Computed values

Formula & Symmetry & Case & Theory & Remark & Result & lab value \\
\hline
TaWS$_{3}$Te & P3m1, trigonal & - & rVV10 & without LO-TO splitting & top optical phonon 375 cm-1 & - \\
Cs$_{2}$K$_{2}$ZnAs$_{2}$ & R$\bar{3}$m, rhombohedral & - & SOGGA & - & volume 39.2 Å³/atom & - \\
ordered AlP$_{0.5}$As$_{0.5}$ & Pmc2$_{1}$, orthorhombic & at 4 GPa & DFT-PBEsol & without LO-TO splitting & top optical phonon 451 cm-1 & - \\
Na$_{2}$CuPS$_{4}$ & I$\bar{4}$, tetragonal & - & DFT-PBEsol & - & shear modulus (Hill average) 9.78 GPa; Young's modulus (Hill average) 26.91 GPa; Poisson's ratio (Hill average) 0.375; longitudinal speed of sound in a polycrystal 4.239 km/s; transverse speed of sound in a polycrystal 1.893 km/s; elastic Debye temperature 232.6 K & - \\
dicobalt nitride & Pnnm, orthorhombic & +5.4% shear strain between [010] and [100] & DFT-PBEsol & - & density of states within about 0.2 eV of the Fermi level 0.879 states/eV per atom; energy relative to the unstrained cell 12.99 meV/atom; shear stress 8.759 GPa & - \\
C49 hafnium digermanide & - & -4.5% biaxial strain in the (010) plane & DFT-HSE06 & - & calculated band gap 0.00 eV & unstrained HfGe2 (Cmcm): band gap = 0 eV (a metal, no gap) \\
W2MoGeC4 & P3m1 & on the lattice of W2MoSiC4 & DFT-HSE06 & - & lowest optical phonon at the zone centre (negative if imaginary) 36.34 cm⁻¹ & - \\
ordered ZnS$_{0.2}$Te$_{0.8}$ & Imm2, orthorhombic & - & PET-OMAD-S (machine-learned potential) & - & lowest optical phonon at the zone centre (negative if imaginary) 43.16 cm⁻¹; mean lattice thermal conductivity at 300 K 7.963 W/(m K); mean lattice thermal conductivity at 300 K with a single isotope of each element 8.187 W/(m K) & - \\